Computed values

| Compound | Method | Remark | log10(k$_{f}$/s⁻¹) at 200 °C | log10(k$_{f}$/s⁻¹) at 300 °C | log10(k$_{f}$/s⁻¹) at 400 °C | log10 of the reverse rate constant in s⁻¹ at 300 °C, per site at unit coverages |
|---|---|---|---|---|---|---|
| surface reaction CNH_ads → CN_ads + H_ads on single-crystal Mo(111) | harmonic transition-state theory on rev-vdW-DF2 | this method missed its lab check on barriers | 5.3 | 6.7 | 7.6 | -0.2 |